Task: estimate the r²SCAN result for Sc5NiRu4 [P4/mmm, tetragonal].
Answer: Sc 3d electron count per atom (filled states) 1.8, band center ε_3d − EF of occupied Sc states -1.86 eV, Ni 3d electron count per atom (filled states) 8.9, band center ε_3d − EF of occupied Ni states -1.76 eV, Ru 4d electron count per atom (filled states) 7.6 and band center ε_4d − EF of occupied Ru states -1.72 eV

Task: estimate the r²SCAN result for CuMgAuO4 [Imma].
Answer: hole effective mass along the b axis 1.0 mₑ and a-axis hole mass mh,a 2.5 mₑ